| compound | symmetry | functional | root-mean-square Fermi speed ⟨v_F²⟩^(1/2) [10⁵ m/s] | plasma frequency ωp along a [eV] | Drude plasma frequency for E ∥ b [eV] | c-axis plasma energy ħω_p [eV] |
|---|---|---|---|---|---|---|
| triclinic Zr3HfO | P-1, #2 | r2SCAN | 2.87 | 2.23 | 2.04 | 2.27 |
| ZnSe | Fm-3m | r2SCAN | 3.98 | 2.40 | 2.40 | 2.40 |
| hexagonal AlHf4C3 | P63/mmc, #194 | r2SCAN | 6.25 | 3.90 | 3.90 | 1.90 |
| rhombohedral Ta3HfC4 | R-3m, #166 | r2SCAN | 7.55 | 6.23 | 6.23 | 5.65 |
| orthorhombic IrNiB | Fdd2, #43 | r2SCAN | 2.53 | 2.93 | 2.56 | 3.03 |